Computed values

According to HSE06 on r²SCAN geometries, the 42 Zn atoms in amorphous phase of In-Ga-Zn-O with 1:3:6 cation stoichiometry (defect-free, melt-quenched sample 2) (remark: such values missed their lab check; a learned potential made the glass) has a mean size of the quadrupole coupling C_Q of ⁶⁷Zn (over all) of 22.2 MHz, a mean size of the quadrupole coupling C_Q of ⁶⁷Zn (over the 28 bonded to 4 O) of 22.8 MHz and a mean size of the quadrupole coupling C_Q of ⁶⁷Zn (over the 12 bonded to 5 O) of 15.8 MHz. At the r²SCAN with semicore states level, the 24 Zn atoms in reduced-density amorphous InGaZnO<sub>4</sub> (ρ = 5.53 g cm⁻³) (defect-free, melt-quenched sample 5) (remark: such values missed their lab check; a learned potential made the glass) shows a mean size of the quadrupole coupling C_Q of ⁶⁷Zn (over all) of 25.7 MHz, a mean size of the quadrupole coupling C_Q of ⁶⁷Zn (over the 16 bonded to 4 O) of 24.3 MHz and a mean size of the quadrupole coupling C_Q of ⁶⁷Zn (over the 6 bonded to 5 O) of 23.2 MHz. According to HSE06 on r²SCAN geometries, the 36 Zn atoms in amorphous indium zinc oxide with an atomic In:Zn ratio of 1:1 (defect-free, melt-quenched sample 1) (remark: such values missed their lab check; a learned potential made the glass) has a mean size of the quadrupole coupling C_Q of ⁶⁷Zn (over all) of 23.2 MHz, a mean size of the quadrupole coupling C_Q of ⁶⁷Zn (over the 33 bonded to 4 O) of 23.2 MHz and a mean size of the quadrupole coupling C_Q of ⁶⁷Zn (over the 3 bonded to 5 O) of 23.3 MHz. According to r²SCAN with semicore states, the 48 Zn atoms in amorphous indium zinc oxide with an atomic In:Zn ratio of 1:2 (defect-free, melt-quenched sample 2) (remark: such values missed their lab check; a learned potential made the glass) has a mean size of the quadrupole coupling C_Q of ⁶⁷Zn (over all) of 22.9 MHz, a mean size of the quadrupole coupling C_Q of ⁶⁷Zn (over the 39 bonded to 4 O) of 23.0 MHz and a mean size of the quadrupole coupling C_Q of ⁶⁷Zn (over the 7 bonded to 5 O) of 13.8 MHz. According to HSE06 on r²SCAN geometries, the 36 Zn atoms in amorphous In-Ga-Zn oxide (In:Ga:Zn = 5:1:6) (defect-free, quenched sample 4) (remark: such values missed their lab check; a learned potential made the glass) has a mean size of the quadrupole coupling C_Q of ⁶⁷Zn (over all) of 20.6 MHz, a mean size of the quadrupole coupling C_Q of ⁶⁷Zn (over the 28 bonded to 4 O) of 21.1 MHz and a mean size of the quadrupole coupling C_Q of ⁶⁷Zn (over the 8 bonded to 5 O) of 19.0 MHz. At the HSE06 on r²SCAN geometries level, the 24 Zn atoms in amorphous phase of In-Ga-Zn-O with 4:2:3 cation stoichiometry (defect-free, melt-quenched sample 3) (remark: such values missed their lab check; a learned potential made the glass) shows a mean size of the quadrupole coupling C_Q of ⁶⁷Zn (over all) of 24.5 MHz, a mean size of the quadrupole coupling C_Q of ⁶⁷Zn (over the 19 bonded to 4 O) of 22.1 MHz and a mean size of the quadrupole coupling C_Q of ⁶⁷Zn (over the 3 bonded to 5 O) of 22.0 MHz.